First-principles data

SbSe2 [R-3m]; r²SCAN+D4; shear modulus: 17 GPa; Young's modulus (Y): 44 GPa
LaGe3 [Cmcm, No. 63]; r²SCAN+rVV10; shear modulus: 47 GPa; Young's modulus (Y): 117 GPa
BiAsSe3 [Pnma, No. 62]; r²SCAN+D4; shear modulus: 9 GPa; Young's modulus (Y): 23 GPa
Th2Al2C3 [Pnnm, No. 58]; DFT-r2SCAN; shear modulus: 111 GPa; Young's modulus (Y): 267 GPa
ScZr3Sb2 [I4mm]; DFT-r2SCAN; shear modulus: 41 GPa; Young's modulus (Y): 109 GPa
FeCoB [Ima2, No. 46]; DFT-r2SCAN; shear modulus: 145 GPa; Young's modulus (Y): 367 GPa
SmTh3N4 [Pm-3m, No. 221]; DFT-r2SCAN; shear modulus: 94 GPa; Young's modulus (Y): 241 GPa
CdAsS3 [C2/m, No. 12]; r²SCAN+rVV10; shear modulus: 17 GPa; Young's modulus (Y): 42 GPa
LiSnTe2 [C2/c, No. 15]; r²SCAN+rVV10; shear modulus: 21 GPa; Young's modulus (Y): 53 GPa
CuGeAsTe [Pca2_1, No. 29]; DFT-r2SCAN; shear modulus: 31 GPa; Young's modulus (Y): 80 GPa
GdCo2Ni2B [Cmmm, No. 65]; DFT-r2SCAN; shear modulus: 70 GPa; Young's modulus (Y): 182 GPa
ScRuP [Pnma, No. 62]; DFT-r2SCAN; shear modulus: 99 GPa; Young's modulus (Y): 253 GPa